[hybrid DFT (HSE06)] As4 Mg2 Si1 Sn1 [I-4]: formation energy from the elements = -0.41 eV atom⁻¹
[DFT-PBEsol] AuSnSb [P3m1], neutral Au vacancy, 27-atom cell: DOS within ~0.4 eV of EF = 0.523 states/eV per atom
[HSEsol] Co1 Fe6 Ni1 Pt2(110) [P4mm], 3.8 Å thick film (remark: doubtful: it includes the strain energy of another functional's geometry): γ_surf = 2.34 J m⁻²
[DFT-PBEsol] Ga2 Pd1 Y1 [Cmcm], Ge at the Ga position, on 1 of 16 sublattice sites: substitution energy E_sub = -0.11 eV
[DFT-PBEsol] Cu2 Hf3 Ru1 [P4/mmm] (remark: without LO-TO splitting): highest optical phonon frequency at Γ = 184 1/cm
[hybrid DFT (HSE06)] Pd6NiCu [C2/m], neutral Pd-on-Cu antisite, 32-atom cell, from the pure elements (remark: doubtful: it includes the strain energy of another functional's geometry): formation energy = 0.25 eV
[DFT (r2SCAN)] ScMn2Al5 [I4/mmm]: net spin moment = 0.74 μB/atom
[PET-OMat-S (machine-learned potential)] Ga2 Te5 [I4/m], vanadium at the Ga position, on 1 of 8 sublattice sites: substitution energy E_sub = 1.09 eV